DFT results

GGA-PBEsol predicts that anatase-type TiO₂ ((101) film at 0% biaxial strain, space group I41/amd) (remark: not checked against measurements) has a strain energy relative to the stress-free cell of 0.0 meV per formula unit and a mean in-plane stress (positive if tensile) of 0.0 GPa.